First-principles data

When a surface O atom (bonded to 3 Zn, and to Hf of the adsorbate; level with the adsorbate-free surface's top heavy atom; one of 2 alike) beside the adsorbed product of the step HfCl4 → HfCl3* + Cl* on bare (10-10) facet of hexagonal wurtzite ZnO (surface coverage 0.75 nm⁻²) is calculated with r2SCAN+rVV10 (remark: the product may have lower forms), the length of the shortest oxygen–zinc bond is 2.04 angstrom, the largest bonded O–Zn distance is 2.10 angstrom and the O–Hf bond length to the adsorbate is 2.00 angstrom.

When a surface O atom (bonded to 3 Zn, and to Al of the adsorbate; 1.6 Å below the adsorbate-free surface's top heavy atom) beside intact adsorbed AlEt3 on pristine surface of amorphous InGaZnO₄ (surface coverage 0.86 nm⁻²) is calculated with r2SCAN+rVV10 (remark: one small patch, and a learned potential made the glass; at best metastable, as a reacted form is lower), the length of the shortest oxygen–zinc bond is 1.96 angstrom, the largest bonded O–Zn distance is 2.11 angstrom and the O–Al bond length to the adsorbate is 1.82 angstrom.